First-principles data

formula & symmetry & system & theory & frequency of the lowest Γ-point optical mode (negative values denote imaginary frequencies) [cm^-1] \\
\hline
HgCdBr2I2 & P-4m2, tetragonal & biaxially strained by +3% in the (001) plane & PBE+D3(BJ) & 16.25 \\
InScO3 & R3c, rhombohedral & -4.5% equibiaxial strain in (0001), other strain components zero & DFT (PBE) & 145.0 \\
4H-Ge & P6_3/mmc, hexagonal & biaxially strained by +1.5% in the (0001) plane & DFT (PBE) & 45.98 \\
wolframite-type TaScO4 & - & - & PET-MAD-S 1.6+D3(BJ) (machine-learned potential) & 112.0 \\